Calculated properties

cubic Laves phase MgZn2 by GGA-PBEsol -> density of states within about 0.2 eV of the Fermi level 0.230 states/eV per atom, Drude plasma energy (mean over directions) 6.350 eV, resistivity times mean free path, ρλ (mean over directions) 14.70 10⁻¹⁶ Ω m²
V3Si2 (P4/mbm) by DFT-LDA -> density of states within about 0.2 eV of the Fermi level 0.902 states/eV per atom
tetragonal intermetallic TaSn (I4/mmm, No. 139), keeping the VSn lattice by SG4 -> density of states within about 0.2 eV of the Fermi level 0.802 states/eV per atom, mean Fermi velocity 3.967 10⁵ m/s
rhombohedral intermetallic Mg2NiAu3 (R-3m, No. 166) by GGA-PBEsol -> density of states within about 0.2 eV of the Fermi level 0.477 states/eV per atom, shear modulus (Hill average) 36.81 GPa, Young's modulus (Hill average) 100.3 GPa, elastic constant C11 193.6 GPa, elastic constant C12 106.0 GPa, elastic constant C13 80.83 GPa
orthorhombic zirconium tantalum tungsten silicide ZrTaW2Si2 (Fmm2, No. 42) by revTPSS -> density of states within about 0.2 eV of the Fermi level 0.758 states/eV per atom
tetragonal iron aluminum silicide Fe4Al3Si (P4/mmm, No. 123) by PBEsol+SOC -> density of states within about 0.2 eV of the Fermi level 0.999 states/eV per atom, largest spin moment on one atom 0.659 μB, largest orbital moment on one atom, in size 0.037 μB
cubic intermetallic MgTiRuIr (F-43m, No. 216), biaxial ε∥ = +1%, (111) plane by LDA+SOC -> density of states within about 0.2 eV of the Fermi level 0.736 states/eV per atom, mean Fermi velocity 4.063 10⁵ m/s
tetragonal intermetallic Zr2Al (I4/mcm, No. 140) by mBEEF -> density of states within about 0.2 eV of the Fermi level 1.060 states/eV per atom
cubic intermetallic NbMo (Pm-3m, No. 221) by HSE -> density of states within about 0.2 eV of the Fermi level 0.481 states/eV per atom, mean Fermi velocity 9.962 10⁵ m/s
tetragonal intermetallic AgCuZn2 (I-4m2, No. 119) by r²SCAN -> density of states within about 0.2 eV of the Fermi level 0.222 states/eV per atom, mean Fermi velocity 12.74 10⁵ m/s, Drude plasma energy (mean over directions) 8.690 eV, Drude plasma energy (in the basal plane) 9.422 eV, resistivity times mean free path, ρλ (mean over directions) 8.928 10⁻¹⁶ Ω m², resistivity times mean free path, ρλ (in the basal plane) 7.829 10⁻¹⁶ Ω m²
trigonal barium iridium rhodium oxide BaIrRhO6 (P312, No. 149) by DFT-LDA -> density of states within about 0.2 eV of the Fermi level 0.666 states/eV per atom
orthorhombic hafnium zirconium titanium nitride Hf2ZrTiN4 (Pmm2, No. 25) by PBEsol+SOC -> density of states within about 0.2 eV of the Fermi level 0.348 states/eV per atom
orthorhombic cobalt antimony sulfide (Pmn21, No. 31), keeping the CoAsS lattice by GGA-PBEsol -> density of states within about 0.2 eV of the Fermi level 0.132 states/eV per atom
monoclinic Ga3AlN3As (Pm, No. 6), biaxial ε∥ = -1.2%, (001) plane by LAK -> density of states within about 0.2 eV of the Fermi level 0.035 states/eV per atom
rhombohedral scandium tin oxide ScSnO2 (R-3m, No. 166), keeping the InSnO2 lattice by r²SCAN -> density of states within about 0.2 eV of the Fermi level 0.106 states/eV per atom, Drude plasma energy (mean over directions) 5.672 eV, Drude plasma energy (in the basal plane) 6.903 eV, Drude plasma energy (along c) 1.096 eV, resistivity times mean free path, ρλ (mean over directions) 20.18 10⁻¹⁶ Ω m², resistivity times mean free path, ρλ (in the basal plane) 13.63 10⁻¹⁶ Ω m²
BaMgAuAg (R3m) by MS-PBEl -> density of states within about 0.2 eV of the Fermi level 0.513 states/eV per atom, mean Fermi velocity 6.134 10⁵ m/s
TiNi2Si (P63/mmc), on the lattice of ScNi2Si by HISS -> density of states within about 0.2 eV of the Fermi level 0.669 states/eV per atom
Ir2PtNi (I-4m2), +0.75% biaxial strain in the (001) plane by TPSS -> density of states within about 0.2 eV of the Fermi level 1.196 states/eV per atom, mean Fermi velocity 3.322 10⁵ m/s
WMoIrPt (Pmmm) by DFT-LDA -> density of states within about 0.2 eV of the Fermi level 0.606 states/eV per atom, mean Fermi velocity 4.924 10⁵ m/s
monoclinic MgAgSe2O6 (C2/m, No. 12), +1.2% axial strain in the [100] direction by SCAN -> density of states within about 0.2 eV of the Fermi level 0.234 states/eV per atom
NiCu3Al2 (P-3m1) by GGA-PBEsol -> density of states within about 0.2 eV of the Fermi level 0.518 states/eV per atom, shear modulus (Hill average) 55.69 GPa, Young's modulus (Hill average) 147.8 GPa, elastic constant C11 209.3 GPa, elastic constant C12 113.8 GPa, elastic constant C13 88.52 GPa
tetragonal intermetallic AuZn4 (I4/mmm, No. 139) by DFT-LDA -> density of states within about 0.2 eV of the Fermi level 0.246 states/eV per atom
orthorhombic Ta2Nb2AsN3 (Pmm2, No. 25), biaxial ε∥ = -0.8%, (001) plane by BEEF-vdW -> density of states within about 0.2 eV of the Fermi level 0.120 states/eV per atom, energy relative to the unstrained cell 2.916 meV/atom, mean in-plane stress, positive in tension -4.405 GPa
TiPtGe (P-6m2) by TPSS -> density of states within about 0.2 eV of the Fermi level 0.472 states/eV per atom, mean Fermi velocity 2.945 10⁵ m/s
rhombohedral copper indium nitride Cu2InN (R-3m, No. 166) by r²SCAN -> density of states within about 0.2 eV of the Fermi level 0.495 states/eV per atom, mean Fermi velocity 5.772 10⁵ m/s, Drude plasma energy (mean over directions) 6.676 eV, Drude plasma energy (in the basal plane) 7.505 eV, resistivity times mean free path, ρλ (mean over directions) 8.796 10⁻¹⁶ Ω m², resistivity times mean free path, ρλ (in the basal plane) 7.062 10⁻¹⁶ Ω m²
monoclinic zirconium titanium telluride ZrTiTe4 (P2/m, No. 10), biaxial ε∥ = -1.2%, (100) plane by rVV10 (remark: doubtful) -> density of states within about 0.2 eV of the Fermi level 0.380 states/eV per atom
orthorhombic molybdenum diboride (Pmmn, No. 59) by GGA-PBEsol -> density of states within about 0.2 eV of the Fermi level 0.196 states/eV per atom, shear modulus (Hill average) 219.4 GPa, Young's modulus (Hill average) 529.0 GPa, Poisson's ratio (Hill average) 0.205, longitudinal speed of sound in a polycrystal 9.242 km/s, transverse speed of sound in a polycrystal 5.627 km/s; vs measured: MoB2 (phase not stated): Young's modulus 569 GPa
YIrCoO6 (P312) by GGA-PBEsol (remark: not the ground state) -> density of states within about 0.2 eV of the Fermi level 0.423 states/eV per atom, spin polarisation near the Fermi level -5.67 %, largest spin moment on one atom 0.772 μB
tetragonal intermetallic RuRh2Pt (I-4m2, No. 119), +1.5% [001] uniaxial strain, lateral dimensions fixed by HSE -> density of states within about 0.2 eV of the Fermi level 0.895 states/eV per atom, mean Fermi velocity 5.735 10⁵ m/s, energy relative to the unstrained cell 4.410 meV/atom, uniaxial stress, positive in tension 6.716 GPa
YTi2Al6 (P6/mmm), on the lattice of YSc2Al6 by GGA-PBEsol -> density of states within about 0.2 eV of the Fermi level 0.533 states/eV per atom
rhombohedral tantalum phosphide (R3m, No. 160) by HSE -> density of states within about 0.2 eV of the Fermi level 0.335 states/eV per atom, mean Fermi velocity 4.511 10⁵ m/s
rhombohedral intermetallic Ca2AuZn3 (R-3m, No. 166) by HSE -> density of states within about 0.2 eV of the Fermi level 0.470 states/eV per atom